{"compound": "Ga3Al3N5P", "space_group": "Pmm2", "system": "-1.5% uniaxial strain along [010]", "method": "PET-OMat-S (machine-learned potential)", "energy difference ΔE with respect to the unstrained lattice [meV per atom]": 1.900, "axial stress under uniaxial loading (tensile positive) [GPa]": -3.254}
{"compound": "B2 PdAl", "system": "+0.5% uniaxial strain along [111]", "method": "rMS-RPBEl", "D(E) averaged from about 0.2 eV below to about 0.2 eV above E_F [states/eV per atom]": 0.313, "mean carrier speed at the Fermi energy [10⁵ m/s]": 10.56, "energy difference ΔE with respect to the unstrained lattice [meV per atom]": 0.241, "axial stress under uniaxial loading (tensile positive) [GPa]": 1.133}
{"compound": "yttrium scandium gallium nitride YSc4GaN6", "space_group": "P2/m", "method": "SevenNet-l3i5 (machine-learned potential)", "remark": "without LO-TO splitting", "highest-frequency Γ mode without LO–TO splitting [cm-1]": 652}
{"compound": "ordered NiGe0.5Si0.5", "space_group": "P4/nmm", "method": "mBEEF", "E_f [eV/atom]": -0.3}